Computed values

| formula | system | theory | remark | result |
|---|---|---|---|---|
| clean surface of InGaZnO$_{4}$ in the amorphous phase | surface O atom (bonded to Ga, and to Si of the adsorbate; 0.5 Å above the adsorbate-free surface's top heavy atom) beside reacted SiH2Cl2 (split into ClH2Si (on O and Zn) and Cl (on Ga)), coverage 0.86 per nm² | r2SCAN on r2SCAN+rVV10 geometries | one small patch, and a learned potential made the glass; other products may be lower | Bader effective charge of oxygen in the ground state -1.47 e; final-state partial charge on O from Bader analysis, including the charge of the core hole -0.84 e |
| aqueous cleavage of the Si-O bond of Si(CH3)3-OSi(OH)3 (a cluster model of a silylated oxide or low-k film) by water (helped by NH3) | 3 further explicit waters, etchant at 1 mol/L, direct path with no adduct | ωB97M-V/SMD//B3LYP-D4 | this method missed its lab check; the change with temperature is unreliable | Gibbs energy of activation at 80 °C taken as the largest increase from the reactants or any preceding minimum 101.3 kJ/mol; log10 of the reaction rate per bond in 1/s from the Eyring equation at 80 °C with 1 M etchant -2.1 |